DFT results

| Crystal | Functional | Closest Ti(ads)–Si(surf) contact [angstrom] | d$_{min}$(Ti_ads-Ti_surf) [angstrom] | Closest C(ads)–Si(surf) contact [angstrom] | Ti–C bond distance in the adsorbate [angstrom] | Longest carbon-hydrogen bond length in the adsorbate [angstrom] | Ti–Cl bond distance in the adsorbate [angstrom] |
|---|---|---|---|---|---|---|---|
| Ti(CH$_{3}$)Cl(ads) on Si-terminated TiSi$_{2}$(111), C54 phase | rev-vdW-DF2 | 2.57 | 2.76 | 2.02 | 2.43 | 1.11 | 2.25 |